DFT results

RPBE on rescaled r2SCAN geometries gives a self-supporting film (orientation (110), thickness 4.06 nm) of AlSc [Pm3̄m] (17-layer slab) (remark: not checked against measurements) a formation energy per atom relative to the parent bulk crystal at 0 K of 0.069 eV/atom and an excess energy per unit nominal surface area at 0 K of 1.14 J m⁻².
RPBE on rescaled r2SCAN geometries gives a free-standing 4.03 nm thick (110) film of OsAl [Pm-3m] (19 atomic layers) (remark: not checked against measurements) a formation energy per atom relative to the parent bulk crystal at 0 K of 0.096 eV/atom and an excess energy per unit nominal surface area at 0 K of 2.24 J m⁻².
r2SCAN meta-GGA predicts that an unsupported Ø 0.63 nm nanowire with [100] axial orientation, made of Pt₂Si (diplatinum silicide) [I4/mmm] (8-atom Pt₅Si₃ repeat unit) (remark: not checked against measurements; partly reconstructed from the ideal cut) has an energy per atom relative to the bulk crystal at 0 K (excess atoms referenced to diamond-structure Si) of 1.031 eV/atom and a surface energy per nominal area at 0 K (excess atoms referenced to diamond-cubic Si) of 1.69 J m⁻².
r2SCAN meta-GGA predicts that an unsupported Ø 1.7 nm nanowire with [100] axial orientation, made of TaP (tantalum monophosphide) [I4₁md] (48-atom Ta₂₄P₂₄ repeat unit) (remark: not checked against measurements; magnetic here, unlike the bulk, perhaps spuriously) has a formation energy per atom relative to the parent bulk crystal at 0 K of 0.565 eV/atom and an excess energy per unit nominal surface area at 0 K of 2.44 J m⁻².
r2SCAN meta-GGA predicts that an unsupported Ø 0.56 nm nanowire with [110] axial orientation, made of HfAl₃ [I4/mmm] (tI8 D0₂₂ lattice, 8 atoms per period along the axis, as Al₆Hf₂) (remark: not checked against measurements; partly reconstructed from the ideal cut; magnetic here, unlike the bulk, perhaps spuriously) has a formation energy per atom relative to the parent bulk crystal at 0 K of 1.388 eV/atom and an excess energy per unit nominal surface area at 0 K of 1.83 J m⁻².
PBEsol on rescaled r2SCAN geometries predicts that a self-supporting film (orientation (001), thickness 2.8 nm) of Al₃Zr (zirconium trialuminide) [I4/mmm] (D0_23 structure, 19-layer slab, both surfaces Al-terminated, cut plane 2.14 Å above the next mixed Al/Zr layer) (remark: not checked against measurements) has a formation energy per atom relative to the bulk compound at 0 K (chemical potential of excess atoms taken from aluminum metal) of 0.109 eV/atom and a nominal-area surface energy γ (0 K, excess atoms at the chemical potential of bulk Al metal) of 1.43 J m⁻².
r2SCAN meta-GGA predicts that a self-supporting film (orientation (0001), thickness 1.25 nm) of Pd₂Si (dipalladium silicide) [P6̄2m] (7 atomic layers, both surfaces Pd/Si-terminated and cleaved 1.75 Å above the next Pd/Si layer) (remark: not checked against measurements) has an energy per atom relative to the bulk crystal at 0 K (excess atoms referenced to diamond-structure Si) of 0.198 eV/atom and a surface energy per nominal area at 0 K (excess atoms referenced to diamond-cubic Si) of 1.40 J m⁻².
RPBE on rescaled r2SCAN geometries gives an unsupported Ø 0.47 nm nanowire with [110] axial orientation, made of Al₃Ti (titanium trialuminide) [I4/mmm] (tI8 D0₂₂ lattice, 6 atoms per period along the axis, as Al₄Ti₂) (remark: not checked against measurements; partly reconstructed from the ideal cut) a formation energy per atom relative to the bulk compound at 0 K (chemical potential of excess atoms taken from titanium metal) of 1.417 eV/atom and a nominal-area surface energy γ (0 K, excess atoms at the chemical potential of bulk Ti metal) of 1.66 J m⁻².
PBEsol on rescaled r2SCAN geometries predicts that a self-supporting film (orientation (100), thickness 1.1 nm) of TaN (tantalum(III) nitride) [Fm3̄m] (5-layer slab) (remark: not checked against measurements) has a formation energy per atom relative to the parent bulk crystal at 0 K of 0.169 eV/atom and an excess energy per unit nominal surface area at 0 K of 1.41 J m⁻².
PBEsol on rescaled r2SCAN geometries gives a free-standing 0.86 nm diameter [001] nanowire of IrSi [Pnma] (26 atoms per repeat, as Ir13Si13) (remark: not checked against measurements) a formation energy per atom relative to the parent bulk crystal at 0 K of 0.994 eV/atom and an excess energy per unit nominal surface area at 0 K of 2.44 J m⁻².
RPBE on rescaled r2SCAN geometries gives an unsupported Ø 0.79 nm nanowire with [0001] axial orientation, made of Ti (titanium) [P6₃/mmc] (13-atom repeat unit) (remark: not checked against measurements; partly reconstructed from the ideal cut) a formation energy per atom relative to the parent bulk crystal at 0 K of 1.085 eV/atom and an excess energy per unit nominal surface area at 0 K of 1.93 J m⁻².
PBEsol on rescaled r2SCAN geometries predicts that a free-standing 0.42 nm thick (110) film of AuAl2 [Fm-3m] (2 atomic layers) (remark: not checked against measurements) has a formation energy per atom relative to the parent bulk crystal at 0 K of 0.672 eV/atom and an excess energy per unit nominal surface area at 0 K of 1.27 J m⁻².
r2SCAN meta-GGA gives a self-supporting film (orientation (010), thickness 1.58 nm) of TiSi₂ (titanium disilicide) [Cmcm] (atomic layers: 11, termination: Si on Ti (both surfaces), as-cut outer layer spacing: 1.99 Å) (remark: not checked against measurements) an energy per atom relative to the bulk crystal at 0 K (excess atoms referenced to diamond-structure Si) of 0.216 eV/atom and a surface energy per nominal area at 0 K (excess atoms referenced to diamond-cubic Si) of 1.92 J m⁻².
PBEsol on rescaled r2SCAN geometries predicts that a self-supporting film (orientation (110), thickness 0.63 nm) of TaC (tantalum(IV) carbide) [Fm3̄m] (4-layer slab) (remark: not checked against measurements) has a formation energy per atom relative to the parent bulk crystal at 0 K of 0.788 eV/atom and an excess energy per unit nominal surface area at 0 K of 3.62 J m⁻².
PBEsol on rescaled r2SCAN geometries predicts that a self-supporting film (orientation (101̄0), thickness 1.78 nm) of Ta₂N (tantalum heminitride) [P3̄m1] (20 atomic planes thick, tantalum outermost on each side, initially 0.89 Å from the tantalum plane beneath) (remark: not checked against measurements) has a formation energy per atom relative to the bulk compound at 0 K (chemical potential of excess atoms taken from tantalum metal) of 0.271 eV/atom and a nominal-area surface energy γ (0 K, excess atoms at the chemical potential of bulk Ta metal) of 2.91 J m⁻².
RPBE on rescaled r2SCAN geometries predicts that a self-supporting film (orientation (001), thickness 1.28 nm) of RhSi (rhodium monosilicide) [Pnma] (atomic layers: 16, termination: Si on Rh (both surfaces), as-cut outer layer spacing: 0.93 Å) (remark: not checked against measurements) has a formation energy per atom relative to the parent bulk crystal at 0 K of 0.255 eV/atom and an excess energy per unit nominal surface area at 0 K of 1.87 J m⁻².
r2SCAN meta-GGA gives a self-supporting film (orientation (0001), thickness 0.89 nm) of Re (rhenium) [P6₃/mmc] (4-layer slab) (remark: not checked against measurements) a formation energy per atom relative to the parent bulk crystal at 0 K of 0.551 eV/atom and an excess energy per unit nominal surface area at 0 K of 2.68 J m⁻².
PBEsol on rescaled r2SCAN geometries gives an unsupported Ø 0.95 nm nanowire with [21̄1̄0] axial orientation, made of IrAl₃ [P6₃/mmc] (20-atom Al₁₅Ir₅ repeat unit) (remark: not checked against measurements) a formation energy per atom relative to the parent bulk crystal at 0 K of 0.689 eV/atom and an excess energy per unit nominal surface area at 0 K of 1.72 J m⁻².
r2SCAN meta-GGA gives an unsupported Ø 0.76 nm nanowire with [100] axial orientation, made of AlCu₃ [Pmmn] (a shorter than b, 16 atoms per repeat, as Al₄Cu₁₂) (remark: not checked against measurements) a formation energy per atom relative to the parent bulk crystal at 0 K of 0.707 eV/atom and an excess energy per unit nominal surface area at 0 K of 1.80 J m⁻².
RPBE on rescaled r2SCAN geometries predicts that a free-standing 0.63 nm thick (110) film of PtAl2 [Fm-3m] (3 atomic layers) (remark: not checked against measurements) has a formation energy per atom relative to the parent bulk crystal at 0 K of 0.432 eV/atom and an excess energy per unit nominal surface area at 0 K of 1.23 J m⁻².
RPBE on rescaled r2SCAN geometries gives an unsupported Ø 0.59 nm nanowire with [21̄1̄0] axial orientation, made of NbSi₂ (niobium disilicide) [P6₂22] (9-atom Nb₃Si₆ repeat unit) (remark: not checked against measurements; partly reconstructed from the ideal cut) a formation energy per atom relative to the parent bulk crystal at 0 K of 1.144 eV/atom and an excess energy per unit nominal surface area at 0 K of 1.82 J m⁻².
DFT (PBEsol) gives a self-supporting film (orientation (110), thickness 0.73 nm) of Ni (nickel) [Fm3̄m] (6-layer slab) (remark: not checked against measurements) a formation energy per atom relative to the parent bulk crystal at 0 K of 0.476 eV/atom and an excess energy per unit nominal surface area at 0 K of 2.70 J m⁻².
PBEsol on rescaled r2SCAN geometries gives an unsupported Ø 0.74 nm nanowire with [111] axial orientation, made of AlMo₃ [Pm3̄n] (24-atom Al₆Mo₁₈ repeat unit) (remark: not checked against measurements) a formation energy per atom relative to the parent bulk crystal at 0 K of 1.589 eV/atom and an excess energy per unit nominal surface area at 0 K of 3.12 J m⁻².
RPBE on rescaled r2SCAN geometries predicts that a self-supporting film (orientation (112̄0), thickness 0.61 nm) of Al₃Cu₂ [P3̄m1] (3-layer slab) (remark: not checked against measurements) has a formation energy per atom relative to the parent bulk crystal at 0 K of 0.264 eV/atom and an excess energy per unit nominal surface area at 0 K of 0.86 J m⁻².
PBEsol on rescaled r2SCAN geometries gives a self-supporting film (orientation (101̄0), thickness 0.44 nm) of Al₃Pt₂ [P3̄m1] (4-layer slab, Al-terminated on both sides) (remark: not checked against measurements) a formation energy per atom relative to the bulk compound at 0 K (chemical potential of excess atoms taken from aluminum metal) of 0.639 eV/atom and a nominal-area surface energy γ (0 K, excess atoms at the chemical potential of bulk Al metal) of 1.41 J m⁻².
PBEsol on rescaled r2SCAN geometries predicts that a self-supporting film (orientation (0001), thickness 0.52 nm) of Al₃Pd₂ [P3̄m1] (atomic layers: 5, termination: Al on Pd (both surfaces), as-cut outer layer spacing: 1.02 Å) (remark: not checked against measurements) has a formation energy per atom relative to the parent bulk crystal at 0 K of 0.588 eV/atom and an excess energy per unit nominal surface area at 0 K of 1.54 J m⁻².